Simulation summary

crystal  symmetry  system  theory  remark  result
SrCa2SnTe4  I4/mmm, no. 139  -  r2SCAN+rVV10  -  shear modulus 25 GPa; E 62 GPa
delafossite CuInO2  R-3m, no. 166  -  r2SCAN+rVV10  -  formation enthalpy -1.36 eV/atom
Ca3CrN3  P63/m, no. 176  -  r2SCAN meta-GGA  the magnetic order is undecided  net magnetic moment μ 0.00 μB/atom
Ba4Mn4MoO3(PO4)(P2O7)3  P1, no. 1  -  r2SCAN+U  -  computed energy gap 1.96 eV
K2CuGaS3  C2/m, no. 12  -  r2SCANh  -  formation enthalpy -1.08 eV/atom
Cu8TiTe4I4  F-43m, no. 216  -  DFT (PBEsol)  -  atomic volume 24.6 Å³/atom
NaAg3O4  P21/c  neutral O vacancy, O-rich  r2SCAN meta-GGA  -  E_f 1.41 eV
Ru7Nb3O20  P2/c, no. 13  -  r2SCAN meta-GGA  -  shear modulus 80 GPa; E 215 GPa
SrY2Sc2Si2S  P4/nmm  -  r2SCAN meta-GGA  -  formation enthalpy -1.14 eV/atom
A15 Mo3Ga  Pm-3n  (111) surface  r2SCAN meta-GGA  -  γ_surf 3.11 J m-2
PdSiB2O6  I-42d, no. 122  start: r²SCAN  GW (G0W0 from r2SCAN)  -  computed energy gap 4.64 eV
La4Ni13Br  R-3m, no. 166  -  r2SCAN meta-GGA  the magnetic order is undecided  net magnetic moment μ 0.14 μB/atom
InSiO3  C2/c, no. 15  -  r2SCAN meta-GGA  -  computed energy gap 2.90 eV
PtReN2  P63/mmc, no. 194  -  DFT (PBEsol)  -  shear modulus 171 GPa; E 440 GPa
Ca7MoO7  P4/nmm, no. 129  -  r2SCAN meta-GGA  -  net magnetic moment μ 0.00 μB/atom
MgNi8Pt19Ag8  P-3m1, no. 164  -  r2SCAN meta-GGA  -  bulk modulus K 190 GPa
RbKNaFeF6  F-43m  -  r2SCAN+U  -  atomic volume 14.7 Å³/atom
TiSi17N24  Pm, no. 6  -  r2SCAN meta-GGA  -  energy relative to the most stable decomposition products 26 meV atom⁻¹
Hf2ZrO6  P21/c, no. 14  (31-1) surface plane  r2SCAN meta-GGA  -  ionization energy 6.78 eV
BaSrSc2Rh4  P4/mmm, no. 123  -  r2SCAN meta-GGA  -  formation enthalpy -0.51 eV/atom
Cd2SiO4  R-3, no. 148  -  r2SCAN+rVV10  -  atomic volume 13.7 Å³/atom
NaBeN  P4/nmm  (001) surface  r2SCAN meta-GGA  -  vacuum work function 1.92 eV
Sc13Ge16  Cmcm, no. 63  -  r2SCAN meta-GGA  -  density 5.30 g/cm³; energy relative to the most stable decomposition products 14 meV atom⁻¹; E_coh 4.73 eV/atom; DOS(EF) 0.46 per eV per atom
Ba3NTe  Cmcm, no. 63  -  r2SCAN meta-GGA  -  computed energy gap 0.00 eV